- 2H-molybdenum(IV) selenide, neutral molybdenum vacancy defect, periodic cell with 24 atoms: PBE+D3(BJ) average displacement of first-nearest-neighbor atoms away from the defect site -0.069 angstrom, maximum host-atom displacement Δr_max 0.069 angstrom
- NbAlN₂ [P3̄m1, #164], neutral niobium vacancy defect, (0001) biaxial strain ε = +2.4% (indexed on the ordered crystal's axes), 36 atoms per cell: GGA-PBE average displacement of first-nearest-neighbor atoms away from the defect site 0.030 angstrom, maximum host-atom displacement Δr_max 0.616 angstrom
- TaMoS2Te2 [P-6m2], neutral Te vacancy, 24-atom cell: rev-vdW-DF2 average displacement of first-nearest-neighbor atoms away from the defect site -0.203 angstrom, maximum host-atom displacement Δr_max 0.263 angstrom
- nisbite (nickel diantimonide), neutral nickel vacancy defect, periodic cell with 24 atoms: GGA-PBE average displacement of first-nearest-neighbor atoms away from the defect site -0.045 angstrom, maximum host-atom displacement Δr_max 0.074 angstrom
- ordered W₀.₂₅Mo₀.₇₅S₂ [Pmm2, #25], neutral sulfur vacancy defect (site 1 of 4), periodic cell with 24 atoms: r2SCAN+D3(BJ) average displacement of first-nearest-neighbor atoms away from the defect site -0.035 angstrom, maximum host-atom displacement Δr_max 0.046 angstrom
- TaSi₅C₆ [P3m1, #156], neutral silicon vacancy defect (site 2 of 5), periodic cell with 48 atoms: GGA-PBE average displacement of first-nearest-neighbor atoms away from the defect site 0.215 angstrom, maximum host-atom displacement Δr_max 0.232 angstrom
- ordered W₀.₅Mo₀.₅Ru₃ [P6̄m2, #187], neutral ruthenium vacancy defect (site 1 of 2), periodic cell with 24 atoms: GGA-PBEsol average displacement of first-nearest-neighbor atoms away from the defect site -0.012 angstrom, maximum host-atom displacement Δr_max 0.041 angstrom
- ilmenite-type lithium metaniobate, neutral niobium vacancy defect, periodic cell with 40 atoms: GGA-PBEsol average displacement of first-nearest-neighbor atoms away from the defect site 0.335 angstrom, maximum host-atom displacement Δr_max 0.544 angstrom
- barium aluminum tantalate (Ba₂AlTaO₆) [Fm3̄m, #225], neutral tantalum vacancy defect, periodic cell with 40 atoms: GGA-PBEsol average displacement of first-nearest-neighbor atoms away from the defect site 0.165 angstrom, maximum host-atom displacement Δr_max 0.165 angstrom
- Ga3Al2As5 [R3m], neutral Ga vacancy (site 2 of 3), 40-atom cell: GGA-PBE average displacement of first-nearest-neighbor atoms away from the defect site -0.189 angstrom, maximum host-atom displacement Δr_max 0.284 angstrom
- TiHfCN [R3m, #160], neutral titanium vacancy defect, periodic cell with 28 atoms: GGA-PBEsol average displacement of first-nearest-neighbor atoms away from the defect site 0.107 angstrom, maximum host-atom displacement Δr_max 0.125 angstrom
- FeCo₂NiB₄ [Amm2, #38], neutral boron vacancy defect (next to 2 B, 4 Co and 3 Ni), periodic cell with 24 atoms: r²SCAN (remark: doubtful) average displacement of first-nearest-neighbor atoms away from the defect site 0.000 angstrom, maximum host-atom displacement Δr_max 0.037 angstrom
- MoSSe [Cm], neutral Se vacancy (site 2 of 3), 27-atom cell: PBE+D3(BJ) average displacement of first-nearest-neighbor atoms away from the defect site -0.024 angstrom, maximum host-atom displacement Δr_max 0.089 angstrom
- YAgMg [P31m, #157], neutral magnesium vacancy defect (9-fold site), periodic cell with 27 atoms: r²SCAN average displacement of first-nearest-neighbor atoms away from the defect site -0.240 angstrom, maximum host-atom displacement Δr_max 0.779 angstrom
- ScTiH₄ [R3̄m, #166], neutral titanium vacancy defect, periodic cell with 24 atoms: GGA-PBEsol average displacement of first-nearest-neighbor atoms away from the defect site 0.063 angstrom, maximum host-atom displacement Δr_max 0.070 angstrom
- CaScPt₄ [F4̄3m, #216], neutral antisite scandium on the platinum sublattice, periodic cell with 24 atoms: GGA-PBEsol average displacement of first-nearest-neighbor atoms away from the defect site -0.059 angstrom, maximum host-atom displacement Δr_max 0.168 angstrom
- ScGe₂SbTe₅ [P3m1, #156], neutral antisite tellurium on the germanium sublattice (site 1 of 2), periodic cell with 36 atoms: rev-vdW-DF2 average displacement of first-nearest-neighbor atoms away from the defect site 0.138 angstrom, maximum host-atom displacement Δr_max 0.168 angstrom
- Mg3CdZn2O6 [P3m1], neutral Mg vacancy (site 3 of 3), 36-atom cell: GGA-PBE average displacement of first-nearest-neighbor atoms away from the defect site 0.315 angstrom, maximum host-atom displacement Δr_max 0.332 angstrom
- Hf₂CSn MAX phase, neutral tin vacancy defect, periodic cell with 32 atoms: GGA-PBEsol average displacement of first-nearest-neighbor atoms away from the defect site -0.011 angstrom, maximum host-atom displacement Δr_max 0.058 angstrom
- Si₂CGe [Cm, #8], neutral antisite silicon on the carbon sublattice (site 3 of 3), periodic cell with 24 atoms: GGA-PBEsol average displacement of first-nearest-neighbor atoms away from the defect site 0.269 angstrom, maximum host-atom displacement Δr_max 0.307 angstrom
- orthorhombic perovskite potassium metaniobate, neutral niobium vacancy defect, biaxial ε∥ = -1% on (100), 30 atoms/cell: GGA-PBEsol average displacement of first-nearest-neighbor atoms away from the defect site -0.236 angstrom, maximum host-atom displacement Δr_max 1.547 angstrom
- niobium gallium carbide (Nb₂GaC) [P6₃/mmc, #194], neutral gallium vacancy defect, periodic cell with 32 atoms: DFT-LDA average displacement of first-nearest-neighbor atoms away from the defect site -0.015 angstrom, maximum host-atom displacement Δr_max 0.078 angstrom
- YCuZnP2 [P3m1], neutral P vacancy (next to 1 Cu and 3 Zn), 30-atom cell: GGA-PBEsol average displacement of first-nearest-neighbor atoms away from the defect site -0.235 angstrom, maximum host-atom displacement Δr_max 0.283 angstrom
- AlTaO4 [C2/m], neutral Ta-on-Al antisite, 36-atom cell: r²SCAN average displacement of first-nearest-neighbor atoms away from the defect site 0.114 angstrom, maximum host-atom displacement Δr_max 0.360 angstrom